First-principles data

Compound	Case	Functional	Remark	Result
SiO2(101) (α-cristobalite, single SiOH: 4.9 nm⁻²)	O atom (in C3H9O5Si; bonded to 2 O) of the adsorbed product of the step O-SiMe(OMe)2* + O3 → O-Si(OMe)2(OOOMe)* (earlier: SiMe(OMe)3 binds at O-H and loses OMe as MeOH), surface concentration Γ = 0.61 nm⁻²	PBEsol ΔSCF on r2SCAN+rVV10 geometries	not checked against measurements; the product may have lower forms; less sure, as electrons probably drifted into a level that the hole pulls down	O 1s binding energy shift referenced to O bonded to 2 O in the free O3 molecule -6.55 eV
a-Al2O3/a-InGa3Zn2O8 stack	O atom (bonded to 1 H at 1.00 Å and 2 Al at 1.78 to 1.86 Å; bonded to the added H; 1.9 Å into the amorphous Al2O3 from the interface) at an O vacancy with added 2 H (charge +4; 0.4 Å into the amorphous Al2O3 from the interface) in a stack	PBEsol ΔSCF on HSE06 geometries	atoms' shifts narrowly missed their lab check; one small model of the interface; includes a wider rearrangement of the stack; an unsure alignment; the passivant doesn't stay bonded at the defect	O 1s core-level shift relative to the same atom in the defect-free structure 2.11 eV; O 1s core-level shift in the initial-state approximation, with respect to the same atom in the absence of the defect 1.64 eV; final-state contribution to the O 1s core-level shift relative to the same atom without the defect 0.47 eV
amorphous form of In2O3	O atom (neighbours In at 2.15 Å (which has 6 O), In at 2.17 Å (4 O), In at 2.18 Å (6 O), In at 2.24 Å (5 O); 2.6 Å from the defect) at an O vacancy with one H 2.1 Å away (charge -1; as H on metal; the missing O was bonded to 3 In; the metals nearest to the vacant site are In at 1.6 Å, In at 1.8 Å, In at 2.1 Å, In at 3.6 Å and In at 3.8 Å)	r2SCAN ΔSCF	not checked against measurements; a learned potential made the glass; it may ionize in a larger cell; metals trap two of the electrons, and in HSE06 such forms are almost never as stable as charge +1; without the cell's charged background, about 0.2 eV higher per unit of positive charge	O 1s core-level binding energy shift relative to the O average in the defect-free film 0.43 eV
bare β-Ga2O3(010)	O atom (bonded to H and C, and to Ga of the surface; donating an H bond to O) of intact adsorbed hexafluoroacetylacetone (enol), coverage 0.73 per nm²	PBEsol ΔSCF on r2SCAN+rVV10 geometries	not checked against measurements; the surface is metastable, as it has a lower form; at best metastable, as a reacted form is lower; a bond of the surface opens	ΔEB O 1s vs. gas-phase Hhfac O bonded to H and C -0.93 eV
monoclinic hafnium oxide	Zr_Hf–Mg_Hf, charge 0, atom: O with 1 O at 1.50 Å, 1 Hf at 2.19 Å, 1 Zr at 2.22 Å and 1 Mg at 2.27 Å, 2.2 Å from the defect	PBEsol ΔSCF on r2SCAN geometries	such values missed their lab check; less sure, as charge may have moved towards the hole	O 1s XPS chemical shift vs. the equivalent site in the defect-free crystal 2.29 eV; O 1s core-level binding energy shift relative to the average over O sites in the perfect crystal 2.06 eV
amorphous Ga-Zn-O with Ga:Zn = 1:1	O atom (neighbours Ga at 1.84 Å (which has 4 O), Ga at 1.93 Å (5 O), Zn at 2.02 Å (4 O); 2.47 Å from the defect) at an O vacancy with one H 2.4 Å away (charge -1; as H on metal; the missing O was bonded to 1 Ga and 2 Zn; the metals nearest to the vacant site are Ga at 1.4 Å, Zn at 1.6 Å, Zn at 1.7 Å, Ga at 3.3 Å and Ga at 3.4 Å)	HSE06 ΔSCF on r2SCAN geometries	not checked against measurements; a learned potential made the glass; metals trap two of the electrons; without the cell's charged background, about 0.2 eV higher per unit of positive charge	O 1s core-level binding energy shift relative to the O average in the defect-free film -0.76 eV
bare Pt(111)	O atom (in C12H9Co2O6; bonded to C; O-C 1.14 Å; one of 2 alike) of reacted dicobalt hexacarbonyl tert-butylacetylene (split into C12H9Co2O6 (on Pt) and H (on Pt)), coverage 0.94 per nm²	RPBE ΔSCF on r2SCAN+rVV10 geometries	not checked against measurements; other products may be lower; a charge-transfer final state, so the main line may lie higher	ΔEB(O 1s) + Φ(adsorbate-free surface), relative to gaseous Co2(CO)6(HC≡CtBu), O bonded to C -1.35 eV
amorphous In-Ga-Zn-O (In:Ga:Zn = 2:1:3)	O atom (neighbours Zn at 1.91 Å (which has 4 O), Zn at 1.91 Å (4 O), In at 2.02 Å (5 O)), defect-free, melt-quenched sample 5	HSE06 ΔSCF on r2SCAN geometries	not checked against measurements; a learned potential made the glass	O 1s core-level binding energy shift relative to the O average in the defect-free film -0.60 eV
Br-terminated Si(100)-(2×1) (one Br per dimer atom)	O atom (in Cl2MoO2; bonded to Mo, and to Si of the surface) of reacted MoO2Cl2 (turned into BrCl2MoO2 (with Br from the slab, on Si)), surface concentration Γ = 0.85 nm⁻²	PBEsol ΔSCF on r2SCAN+rVV10 geometries	not checked against measurements; other products may be lower; less sure, as electrons probably drifted into a level that the hole pulls down	O 1s core-electron binding energy shift (ΔCEBE) relative to O bound to Mo in an isolated MoO2Cl2 molecule -2.17 eV
amorphous In-Zn oxide (In:Zn = 1:2)	O atom (neighbours Zn at 1.97 Å (which has 4 O), Zn at 2.08 Å (5 O), In at 2.17 Å (6 O), Zn at 2.37 Å (4 O); 2.57 Å from the defect) at interstitial H (charge -1; as H on metal; nearest metals Zn at 1.6 Å, In at 1.8 Å, Zn at 2.3 Å, Zn at 3.3 Å and In at 3.4 Å)	HSE06 ΔSCF on r2SCAN geometries	not checked against measurements; a learned potential made the glass; usually not the lowest form at this charge; without the cell's charged background, about 0.2 eV higher per unit of positive charge	O 1s core-level binding energy shift relative to the O average in the defect-free film -0.71 eV
amorphous Ga-Zn-O with Ga:Zn = 1:5	O atom (of those within 4 Å) whose 1s level changes most at an O vacancy holding one H (charge -1; with two electrons trapped on metals)	r2SCAN ΔSCF	not checked against measurements; a learned potential made the glass; without the cell's charged background, about 0.2 eV higher per unit of positive charge; some sites may ionize in a larger cell; some sites aren't minima in HSE06; most sites are probably less stable than at charge +1	O 1s XPS binding-energy shift from the element's mean in the defect-free film (25-site average) -0.31 eV; minimum ΔEB(O 1s) over 25 sites, referenced to the mean for O in the defect-free film -1.16 eV; ΔBE(O 1s) relative to the O mean in the defect-free film (max of 25 sites) 0.93 eV; O 1s core-level binding energy shift relative to the O average in the defect-free film, averaged over the 3 sites bonded to 1 Ga and 2 Zn -0.78 eV; O 1s core-level binding energy shift relative to the O average in the defect-free film, averaged over the 9 sites bonded to 1 Ga and 3 Zn -0.04 eV; mean O 1s binding energy of the 7 sites bound to 4 Zn minus that of all O atoms in the defect-free film -0.47 eV
amorphous In-Ga oxide (In:Ga = 1:5)	O atom (neighbours Ga at 1.85 Å (which has 4 O), Ga at 1.97 Å (5 O), In at 2.07 Å (4 O)), defect-free, quenched sample 7	r2SCAN ΔSCF	not checked against measurements; a learned potential made the glass	O 1s core-level binding energy shift relative to the O average in the defect-free film 0.22 eV